HSE06 with spin-orbit coupling where it matters, at 300 K run on Ag2Al6AsP3S4 (space group Pmc2_1, #26) finished: density-of-states mass of the holes in HSE06 = 0.97 mₑ
HSE06 with spin-orbit coupling where it matters, at 300 K run on chalcopyrite AgAlS2 finished: density-of-states mass of the holes in HSE06 = 5.80 mₑ
HSE06 with spin-orbit coupling where it matters, at 300 K run on SrCa2Pb4S7 (strontium calcium lead sulfide) (space group I4/mmm, #139) finished: density-of-states mass of the holes in HSE06 = 1.13 mₑ
HSE06 with spin-orbit coupling where it matters, at 300 K run on Be7AlAsTe7 (space group Pmm2, #25), carriers: holes finished: density-of-states mass of the holes in HSE06 = 0.57 mₑ
HSE06 with spin-orbit coupling where it matters, at 300 K run on Ag2MgSiSe3S (space group Cm, #8) finished: density-of-states mass of the holes in HSE06 = 1.47 mₑ
HSE06 with spin-orbit coupling where it matters, at 300 K run on ZnAl2As2Te (space group Cmc2_1, #36), carriers: holes finished: density-of-states mass of the holes in HSE06 = 0.46 mₑ
HSE06 with spin-orbit coupling where it matters, at 300 K run on AgBeAlTe3 (silver beryllium aluminum telluride) (space group P2_1, #4), carriers: holes finished: density-of-states mass of the holes in HSE06 = 0.53 mₑ
HSE06 with spin-orbit coupling where it matters, at 300 K run on Ag4HgGe2S7 (space group Cc, #9) finished: density-of-states mass of the holes in HSE06 = 2.97 mₑ
HSE06 with spin-orbit coupling where it matters, at 300 K run on AgGaSi3H2Cl3 (space group P-1, #2) finished: density-of-states mass of the holes in HSE06 = 1.27 mₑ
HSE06 with spin-orbit coupling where it matters, at 300 K run on Mg2Be6Te3Se5 (space group Pm, #6), carriers: holes finished: density-of-states mass of the holes in HSE06 = 0.55 mₑ
HSE06 with spin-orbit coupling where it matters, at 300 K run on CaMgSe2 (calcium magnesium selenide) (space group R-3m, #166), carriers: holes finished: density-of-states mass of the holes in HSE06 = 0.66 mₑ
HSE06 with spin-orbit coupling where it matters, at 300 K run on AuScO2 (gold scandium oxide) (space group R-3m, #166) finished: density-of-states mass of the holes in HSE06 = 2.23 mₑ
HSE06 with spin-orbit coupling where it matters, at 300 K run on MgZnBe2Te4 (magnesium zinc beryllium telluride) (space group C222_1, #20) finished: density-of-states mass of the holes in HSE06 = 0.52 mₑ
HSE06 with spin-orbit coupling where it matters, at 300 K run on ZnBe3Se3S (space group Pmn21), carriers: holes finished: density-of-states mass of the holes in HSE06 = 0.62 mₑ
HSE06 with spin-orbit coupling where it matters, at 300 K run on Ag2SnBr4 (silver tin bromide) (space group I4/mmm, #139) finished: density-of-states mass of the holes in HSE06 = 0.80 mₑ
HSE06 with spin-orbit coupling where it matters, at 300 K run on CdBeS2 (space group Pna21), carriers: holes finished: density-of-states mass of the holes in HSE06 = 1.06 mₑ
HSE06 with spin-orbit coupling where it matters, at 300 K run on CaMg2AsP (space group P2_1/c, #14) finished: density-of-states mass of the holes in HSE06 = 0.52 mₑ
HSE06 with spin-orbit coupling where it matters, at 300 K run on Cu3Al3Si5P8Se4 (space group I-4), carriers: holes finished: density-of-states mass of the holes in HSE06 = 1.19 mₑ
HSE06 with spin-orbit coupling where it matters, at 300 K run on MgPH (space group P2_1/m, #11) finished: density-of-states mass of the holes in HSE06 = 1.87 mₑ
HSE06 with spin-orbit coupling where it matters, at 300 K run on Mg2InPSe2 (space group P63mc), carriers: holes finished: density-of-states mass of the holes in HSE06 = 2.75 mₑ
HSE06 with spin-orbit coupling where it matters, at 300 K run on RaAgAuGeS4 (space group C2, #5), carriers: holes finished: density-of-states mass of the holes in HSE06 = 0.51 mₑ
HSE06 with spin-orbit coupling where it matters, at 300 K run on SmAgS2 (samarium silver sulfide) (space group Pnma, #62) (remark: without spin-orbit coupling) finished: density-of-states mass of the holes in HSE06 = 0.89 mₑ
HSE06 with spin-orbit coupling where it matters, at 300 K run on Tl4In3AlS8 (thallium indium aluminum sulfide) (space group P4/nbm, #125) finished: density-of-states mass of the holes in HSE06 = 0.89 mₑ